Compound & System & Method & Isotropic ⁹Be HFCC a$_{iso}$ [MHz] & ⁹Be anisotropic hyperfine parameter b (A∥ = a + 2b) [MHz] & C$_{Q}$(⁹Be) [MHz] & net spin within the atom's Voronoi cell [electrons] \\
\hline
4H-SiC & defect pair of beryllium on the silicon site and beryllium on the silicon site, 4H polytype, charge -1, spin 1/2, on the hexagonal site of Si and the hexagonal site of Si, about C1 symmetry, nucleus: Be with 3 C at 1.80 to 1.81 Å, part of the defect, 3.86 Å from the atom with the most spin & DD-PBE0 on HSE06 geometries & 0.20 & -0.17 & 2.08 & -0.001 \\